Calculated properties

compound & symmetry & method & ρλ figure of merit for basal-plane transport [10⁻¹⁶ Ω m²] \\
\hline
CuSrGe & P-6m2 & DFT-PBEsol & 10.96 \\